Calculated properties

- Ag solute diffusion in the bcc Mo lattice: RPBE (remark: the same calculation in r2SCAN missed its lab check) Ag_Mo–V_Mo pair migration barrier 1.25 eV